First-principles data

[one-shot HSE06 on r²SCAN+rVV10 orbitals and geometries] free-standing (100) slab of cubic (Fm-3m) ZrO2 with 6 cation layers, with 1 H2O taken up on each face per 26 Å² cell (remark: the same calculation in r2SCAN+rVV10 missed its lab check; the film left that phase as it relaxed, and what it became depends on the search; the bare film was held to its symmetry): energy change from the bare film (per H2O taken up, negative if favorable) = -3.647 eV
[ωB97M-V//r²SCAN+rVV10] atomic N adsorbed on α-cristobalite SiO2(101) with 4.9 Si-H per nm², coverage 0.61 per nm² (remark: not checked against measurements; at best metastable, as a reacted form is lower in r2SCAN+rVV10; a bond of the surface opens): adsorption energy (negative if bound) = -0.27 eV, adsorption energy (against half a free N2 molecule) = 4.74 eV
[rev-vdW-DF2] Mo((CH3)3CN)2Cl2 adsorbed on Mo(110) precovered with 14.3 Zn per nm², 1.75 nm² cell (remark: an adsorbed state may be short-lived): net Bader charge on the adsorbate = -0.85 e, work function change on adsorption = -0.48 eV, highest harmonic wavenumber of the adsorbate = 3053 cm-1
[optB88-vdW//rev-vdW-DF2] reaction Hf(MeCp)(NH2)* → Hf(NH2)* + (MeCp)* on Hf/N-terminated HfN(100) (remark: the same calculation in rev-vdW-DF2 missed its lab check): activation barrier from the adsorbed reactant = 1.83 eV
[PBEsol on HSE06 geometries] rutile (O2Ti), Ti-site Rh, charge 0, spin 1/2, about C2h symmetry, nucleus: Rh with 6 O at 1.95 to 2.00 Å, part of the defect and with the most spin: net spin on the atom (in its Voronoi cell) = 0.517 electrons
[r2SCAN] α-GaN, Ga-site Mg paired with an interstitial Li atom, charge 0: Bader charge of N (one atom 1.7 Å from the defect's centre) = -1.76 e, Bader charge of N (mean over 2 atoms 2.0 Å from the defect's centre) = -1.73 e, Bader charge of Ga (mean over 4 atoms 2.7 Å from the defect's centre) = 1.58 e, Bader charge of N (mean over 2 atoms 2.9 Å from the defect's centre) = -1.66 e, Bader charge of N (one atom 3.1 Å from the defect's centre, the lower in value of 2 sorts there) = -1.74 e, Bader charge of N (one atom 3.1 Å from the defect's centre, the higher in value of 2 sorts there) = -1.62 e
[HSE06] α-Al2O3 (R-3c, No. 167), Al-site Na, charge 0, spin 1, about C1 symmetry, nucleus: O with 4 Al at 1.84 to 2.05 Å, 2.77 Å from the atom with the most spin: isotropic ¹⁷O hyperfine coupling a = -1.66 MHz, axial ¹⁷O hyperfine coupling b (A∥ = a + 2b) = -1.75 MHz, quadrupole coupling eQVzz/h of ¹⁷O = 1.65 MHz, field-gradient asymmetry η = 0.47, net spin on the atom (in its Voronoi cell) = 0.021 electrons, net s spin on the atom (in its PAW sphere) = 0.001 electrons
[r2SCAN] amorphous In-Zn-O with In:Zn = 2:1, O atom (bonded to 3 In and 1 Zn; 3.42 Å from the defect) at interstitial H (charge -1; as a hydroxyl; nearest metals Zn at 2.2 Å, In at 2.3 Å, In at 2.4 Å, In at 2.6 Å and Zn at 2.7 Å) (remark: such values missed their lab check; a learned potential made the glass; it may ionize in a larger cell; metals trap two of the electrons, and in HSE06 such forms are almost never as stable as charge +1; includes a lasting rearrangement of the glass): quadrupole coupling C_Q of ¹⁷O = 2.40 MHz, field-gradient asymmetry η = 0.73